DFT results

compound & symmetry & method & volume [Å³/atom] \\
\hline
MnFe2TiO6 & R3 & r2SCANh & 10.3 \\